DFT results

At the LAK on r2SCAN geometries level, a Zn atom (bonded to 4 O; to 5 O without the defect; 3.66 Å from the defect) at an O vacancy (charge 0; the missing O was bonded to 1 In, 1 Ga and 1 Zn; nearest metals Ga at 1.5 Å, In at 1.9 Å, Zn at 3.0 Å, Zn at 3.4 Å and Zn at 3.7 Å) in reduced-density amorphous InGaZnO4 (ρ = 5.24 g cm⁻³) (remark: such values missed their lab check; a learned potential made the glass) shows a ⁶⁷Zn NMR quadrupolar coupling parameter C_Q of -20.8 MHz.
At the PBE0-D3(BJ)//ωB97X-D3(BJ) level, electron-impact ion-pair formation from gas-phase SnH3Cl giving SnH3⁺ and Cl⁻ (remark: not checked against measurements) shows a minimum energy thermochemically required for the reaction at 0 K of 8.03 eV.
At the rev-vdW-DF2 level, the band of the rock of CH2 bonded to C and N (mixed with the rock of CH3 bonded to C; rock of CH3 bonded to N; the higher in wavenumber of 2 such; one mode per cell) at the reacting site after the step N-H* + Hf(NEtMe)4 → N-Hf(NEtMe)3* + HNEtMe on AlN(10-10), with one NH2 on each top Al and one H on each top N (0.9 nm² cell) (remark: not checked against measurements; the product may have lower forms) shows an IR intensity per cell with the field normal to the surface of 3.7 km/mol.
According to PBE0-D4//rev-vdW-DF2, gaseous Al3(NMe2)3H6 in the saturated vapor over solid Al3(NMe2)3H6 (molecular crystal, space group P21/c, 4 formula units per primitive cell) (remark: the same calculation in rev-vdW-DF2 missed its lab check on differences between like compounds; melting and decomposition are ignored; this method overstates metal-organics' vapor pressures, on average over tenfold) has a mol. frac. at temp. where VP is 1 Torr of 1.
According to r2SCAN with semicore states, a Zn atom (bonded to 5 O at 2.01 to 2.16 Å) in a-In–Ga–Zn–O with cation ratio In:Ga:Zn = 3:2:1 (quenched, defect-free, sample ID 1) (remark: such values missed their lab check; a learned potential made the glass) has a ⁶⁷Zn NMR quadrupolar coupling parameter C_Q of -12.8 MHz.
According to RPBE on rescaled r2SCAN geometries, a P interstitial in AlIr in Pm-3m, cubic (1 bar P2 atmosphere, in the absence of compound formation) (remark: not checked against measurements; the real crystal is probably full of vacancies, unlike this ideal one; the small cell strains the interstitial, raising its energy) has a log10 of the phosphorus solubility (atoms per host atom) at 100 °C of -77.1, a log10 of the phosphorus solubility (atoms per host atom) at 400 °C of -44.7 and a log10 of the phosphorus solubility (atoms per host atom) at 800 °C of -29.6.
At the scalar-relativistic LDA level, a free pair of neutral molybdenum and hafnium atoms (lowest electronic state found, head-on collision, vs. center-of-mass energy) (remark: not checked against measurements; lacks spin-orbit coupling, which matters here) shows a distance of closest approach at 1 eV of 1.669 Å, a distance of closest approach at 3 eV of 1.620 Å, a distance of closest approach at 10 eV of 1.508 Å, a distance of closest approach at 30 eV of 1.352 Å and a distance of closest approach at 100 eV of 1.137 Å.
At the RPBE on r2SCAN geometries level, an added Si atom in a-Ta4N5 (geometry-optimized from the largest cavities, site average) (remark: the same calculation in r2SCAN missed its lab check; a learned potential made the glass; the glass settled further at some sites; single hops understate the barrier to diffusion) shows a lowest barrier for a single hop of 1.07 eV and a dissolution energy at the saddle point of the lowest-barrier hop, relative to bulk Si of 1.70 eV.